{"compound": "InAlTe3", "space_group": "Cm", "method": "PBE+D3(BJ)", "formation enthalpy [eV per atom]": -0.27}
{"compound": "BiGaO3", "space_group": "R3c", "system": "-2.25% biaxial strain in the (0001) plane", "method": "DFT-PBEsol", "calculated direct band gap [eV]": 3.240}
{"compound": "ordered Mg0.5Hg0.5Te5", "space_group": "C2/m", "method": "DFT-PBE", "remark": "doubtful: it includes the strain energy of another functional's geometry", "formation enthalpy [eV per atom]": -0.03}
{"compound": "ordered ZnS0.8Te0.2", "space_group": "I-4m2", "system": "(001) in-plane biaxial strain of -4.5%, no out-of-plane cell relaxation", "method": "DFT-PBE", "calculated direct band gap [eV]": 1.480}
{"compound": "rock-salt TiN", "space_group": "Fm-3m", "system": "-1% uniaxial strain along [001]", "method": "PW91", "density of electronic states g(E) within roughly 0.2 eV on either side of the Fermi level [states/eV per atom]": 0.426, "average band velocity magnitude at E_F [10⁵ m/s]": 6.979, "energy difference ΔE with respect to the unstrained lattice [meV per atom]": 1.672, "uniaxial stress σ (positive in tension) [GPa]": -5.417}
{"compound": "ordered In0.5Al0.5P0.75As0.25", "space_group": "Amm2", "method": "GFN1-xTB (tight binding)", "V/N [Å3/atom]": 23.7}
{"compound": "CdZn2SeTe2", "space_group": "Cm", "system": "+2.4% biaxial strain in the (010) plane", "method": "PET-OMat-S (machine-learned potential)", "energy difference ΔE with respect to the unstrained lattice [meV per atom]": 8.587, "mean biaxial stress (tension positive) [GPa]": 1.895}
{"compound": "In2AlP2As", "space_group": "Imm2", "system": "uniaxial strain ε = -3% along [010]", "method": "DFT-PBEsol", "remark": "doubtful", "low-frequency dielectric constant": 13.4}
{"compound": "KLaTi2O6", "space_group": "Pmm2", "method": "DFT-PBE", "remark": "doubtful", "directionally averaged hole effective mass (harmonic mean) [m0]": 1.166}
{"compound": "HfPtS4", "system": "free-standing 2D crystal, in-plane strain: +1%, biaxial", "method": "rSCAN", "CBM depth below vacuum [eV]": 5.41}
{"compound": "ScInGa2O6", "space_group": "P-3m1", "method": "SevenNet-0 (machine-learned potential)", "K_0 [GPa]": 168}
{"compound": "ScSbI6", "space_group": "R3", "method": "PET-MAD-S 1.6+D3(BJ) (machine-learned potential)", "lowest zone-centre optic mode frequency (negative when imaginary) [cm-1]": 41.20}
{"compound": "PtAgCuAl", "space_group": "Pmmm", "system": "uniaxially strained by +1% along [010], zero transverse strain", "method": "optB88-vdW", "calculated VBM–CBM gap [eV]": 0.00}
{"compound": "TiIrO4", "space_group": "Cmmm", "system": "+1% uniaxial strain along [001]", "method": "MACE-MPA-0 (machine-learned potential)", "energy difference ΔE with respect to the unstrained lattice [meV per atom]": 0.751, "uniaxial stress σ (positive in tension) [GPa]": 2.263}
{"compound": "ZrTa2", "space_group": "I4/mmm", "method": "DFT-PBE", "V/N [Å3/atom]": 19.9}
{"compound": "PbO", "space_group": "Cmce", "method": "rev-vdW-DF2", "density ρ [g/cm3]": 9.721, "mean nearest-neighbour distance [Å]": 2.253, "cell length a [Å]": 4.935, "unit-cell parameter b [Å]": 5.140, "lattice constant c [Å]": 12.02, "average of the 4 shortest interatomic distances from the Pb site [Å]": 2.423, "experimental value": "PbO (litharge (tetragonal), P4/nmm): density = 9.3 g/cm³"}